Cu₂PtS₄ (Imma) by HSE06 hybrid DFT -> calculated Eg (with SOC) 0.00 eV
EuAu2AlSi (P4/nmm) by r2SCAN meta-GGA -> calculated Eg (with SOC) 0.00 eV
Tl₃AsPo₃ (R3m) by HSE06 hybrid DFT -> calculated Eg (with SOC) 0.00 eV
TaFeGa (Imma) by r2SCAN meta-GGA -> calculated Eg (with SOC) 0.00 eV
MnSb₄ (C2/m) by r²SCAN+rVV10 -> calculated Eg (with SOC) 0.00 eV
Pd₅Pt₅Zn₂ (C2/m) by r2SCAN meta-GGA -> calculated Eg (with SOC) 0.00 eV
YPd₂Bi (Pmmn) by HSE06 hybrid DFT -> calculated Eg (with SOC) 0.00 eV
AlSnP₁₄ (Pnma) by HSE06 hybrid DFT -> calculated Eg (with SOC) 0.00 eV
TiCrIr6 (P-6m2) by r2SCAN meta-GGA -> calculated Eg (with SOC) 0.00 eV
Ag₃Au₄Zn₄ (P-1) by r2SCAN meta-GGA -> calculated Eg (with SOC) 0.00 eV
AcURu₂ (R-3m) by r2SCAN meta-GGA -> calculated Eg (with SOC) 0.00 eV
L12 Ag3Au (Pm-3m) by r2SCAN meta-GGA -> calculated Eg (with SOC) 0.00 eV